Simulation summary

ωB97M-V//ωB97X-D3(BJ) run on electron-attachment-induced cleavage of vapor-phase HONO into neutral N(OH) and the atomic oxygen anion, parent molecule: nitrous acid (remark: not checked against measurements) finished: thermochemical threshold energy at 0 K = 4.02 eV
scalar-relativistic r2SCAN run on isolated neutral Ba–Re atom pair, classical trajectories on the repulsive branch of the lowest potential curve found, Re impinging on stationary Ba, laboratory impact energy (remark: not checked against measurements) finished: nuclear stopping cross section (at 236 eV) = 650 eV Å², nuclear stopping cross section (at 707 eV) = 1300 eV Å², nuclear stopping cross section (at 2356 eV) = 2530 eV Å², nuclear stopping cross section (at 7068 eV) = 4280 eV Å²
transition-state theory on optB88-vdW//r2SCAN+rVV10 run on amorphous HfO2 with 6.7 OH per nm², reaction O-H* + SiMe3Cl → O-SiMe3* + HCl (SiMe3Cl = chlorotrimethylsilane), 1.19 nm² cell, gas at 10 Pa (remark: r2SCAN+rVV10 missed its lab check on sticking probabilities; a lower path may exist; one patch of a glass that a learned potential made) finished: Arrhenius activation energy of the reaction from the adsorbed state (250 °C) = 0.97 eV, log10 of the rate constant of the reaction from the adsorbed state in s⁻¹ (250 °C) = 2.7, log10 of the reaction probability per collision (250 °C) = -5.7
r2SCAN+rVV10 run on 5-coordinated surface site of GaF3 (01-12), reaction Ga(OCH3)* + 2 F* → Ga vacancy + GaF2(OCH3)(g) at a top Ga atom (originally bonded to 5 F), 2.01 nm² slab cell (remark: not checked against measurements) finished: desorption energy of the etch product = 5.19 eV
DFT-PBEsol run on Mg segregated at the Σ3 (112)[1-10] symmetric tilt grain boundary in fcc Rh, area per solute atom of 0.71 nm² (remark: only its sign in r2SCAN was checked against measurements) finished: Rice-Wang change in the work of separation per solute atom (negative if embrittling) (solute at its most stable site on either fracture surface) = -0.95 eV
ωB97M-V without VV10//ωB97X-D3(BJ) run on gaseous SeH(OtBu), name: (tert-butoxo)hydridoselenium (remark: not checked against measurements) finished: mean static electronic polarizability = 12.5 Å³
r2SCAN+rVV10 in VASP run on SiHCl3 on clean Si0.5Ge0.5(100)-p(2×2) with buckled dimers, intact molecule, surface coverage 0.82 nm^-2 (remark: this method missed its lab check; one random arrangement of the alloy; at best metastable, as a reacted form is lower in r2SCAN+rVV10) finished: adsorption energy (negative if bound) = -0.47 eV
r2SCAN-D4//ωB97X-D3(BJ) run on protonolysis reaction WF6(g) + HI(g) → WF5I(g) + HF(g) (remark: the same calculation in ωB97M-V missed its lab check on activation energies; part of the path wasn't followed, so the barrier may be higher) finished: activation enthalpy at 298 K (from separated reactants, singlet path) = 108.4 kJ/mol
PBE0-D3(BJ) on r2SCAN+rVV10 geometries run on SiBCN (amorphous, 8 at% H, model formula Si28B24N54C8H10), one triplet O2 molecule, bottleneck ring of one model cell (5 Si, 4 B, 1 C, 8 N), center-to-nearest-atom distance 1.67 Å in the undisturbed glass, minimum contact distance 1.85 Å (O···H) (remark: not checked against measurements; the glass is a bond-switching model; the search can miss sites where the gas takes an electron or reacts; for the intact gas, which may also react with the glass; another electronic state may be lower) finished: barrier to permeation (highest point of the easiest path through the glass, relative to the free gas) = 0.54 eV, barrier to diffusion (highest point of the easiest path through the glass, relative to the lowest site) = 0.79 eV
transition-state theory on ωB97M-V//PBE0-D3(BJ) run on the gas-phase reaction Zn(OiPr)2 + NH3 → Zn(NH2)(OiPr) + iPrOH (remark: not checked against measurements; the saddle lies below the separated products; the reactants first form a complex; the barrier from the reactants' complex may be much higher) finished: log10 of the rate per molecule in s⁻¹ under 100 Pa of the co-reactant (200 °C) = 2.1, log10 of the rate per molecule in s⁻¹ under 100 Pa of the co-reactant (300 °C) = 2.1, log10 of the rate per molecule in s⁻¹ under 100 Pa of the co-reactant (400 °C) = 2.2
binary-encounter-Bethe (BEB) theory on Hartree-Fock orbitals with an ωB97M-V threshold run on gaseous As(SH), name: (sulfanyl)arsenic (remark: not checked against measurements) finished: total electron-impact ionization cross section at 10 eV = 0.282 Å², total electron-impact ionization cross section at 12 eV = 0.961 Å², total electron-impact ionization cross section at 15 eV = 2.38 Å², total electron-impact ionization cross section at 20 eV = 4.42 Å², total electron-impact ionization cross section at 30 eV = 6.78 Å², total electron-impact ionization cross section at 50 eV = 8.15 Å²
r2SCAN+rVV10 run on Gd-doped polar orthorhombic ZrO2 (Pca2₁) with Gd on 6.25% of cation sites and charge-compensating vacancies on 1.56% of O sites, (001) film, equibiaxial strain +3%, one SQS realization, cell contents Zr30Gd2O63 finished: density = 5.873 g/cm³, effective polar phonon frequency = 262 cm-1